cubic BAs [F-43m], Zn migration by the interstitial mechanism, path: the lowest for long-range travel, charge +2 / PBEsol (remark: not checked against measurements) / migration energy ΔEm: 1.43 eV / migration volume ΔVm = ∂Em/∂P: 2.5 Å³ / strain derivative of the migration barrier for biaxial strain in the (001) plane (tensile positive): -33 meV/% / min. dE_m/dε over orientations (uniaxial stress ∥ [110], tensile ε > 0): -43 meV/% / maximum strain derivative of the migration barrier over orientations, uniaxial stress along [110] (tensile strain positive): 11 meV/%
CuAl2 intermetallic [I4/mcm], vacancy-mediated Sb diffusion, on Al's site, paired with a vacancy of Al / r²SCAN (remark: not checked against measurements; an upper bound; activation energies built on it missed their lab check) / diffusion barrier along [001]: 0.77 eV / upper bound on the migration barrier within the (110) plane: 0.86 eV / upper limit on the migration energy for diffusion in all three dimensions: 1.09 eV / energy of the highest solute–vacancy exchange transition state above the lowest-energy solute–vacancy pair: 0.67 eV